{"formula": "tetragonal AlBAs2", "sg": "I-42d", "xc": "DFT-HSE06", "formation energy from the elements [eV/atom]": -0.22}
{"formula": "Ni7Ga9", "sg": "P-31m", "xc": "DFT-PBE", "magnetic moment [μ_B/atom]": 0.00}
{"formula": "orthorhombic SrMnHf2O6", "sg": "Pmc2_1", "xc": "DFT-r2SCAN", "average volume per atom [Å³/atom]": 13.1}
{"formula": "monoclinic CuCoO2(OH)2", "sg": "Pm", "xc": "r²SCAN+rVV10", "site magnetic moment (max.) [Bohr magnetons]": 0.90, "J_s [T]": 0.00, "E(lowest non-FM order) − E(FM) [meV per magnetic atom]": -29}
{"formula": "monoclinic FeVF8", "sg": "P2_1", "xc": "r²SCAN+rVV10", "formation energy from the elements [eV/atom]": -2.82}
{"formula": "trigonal Th2N2S", "sg": "P-3m1", "xc": "r²SCAN+rVV10", "formation energy from the elements [eV/atom]": -2.31}
{"formula": "Tb2Mg7Ru", "sg": "P4/mmm", "xc": "DFT-r2SCAN", "remark": "4f moments left out", "magnetic moment [μ_B/atom]": 0.00}
{"formula": "tetragonal OsBi2Sb2Br2", "sg": "I4/m", "xc": "DFT-PBE", "calculated lowest direct bandgap [eV]": 0.83}
{"formula": "rhombohedral mercury titanate", "sg": "R3c", "xc": "DFT-PBE", "bulk modulus [GPa]": 120}
{"formula": "Cu6I5Cl", "sg": "P3m1", "xc": "r²SCAN+rVV10", "magnetic moment [μ_B/atom]": 0.00}
{"formula": "orthorhombic YPaPt2", "sg": "Pmn2_1", "xc": "DFT-r2SCAN", "formation energy from the elements [eV/atom]": -1.17}
{"formula": "calcite-type magnesium carbonate", "xc": "PBE0", "calculated lowest direct bandgap [eV]": 8.55, "mass per unit volume [g/cm3]": 3.00, "energy relative to the most stable decomposition products [meV per atom]": -126, "experiment": "density = 3 g/cm³ (magnesite, specific gravity)"}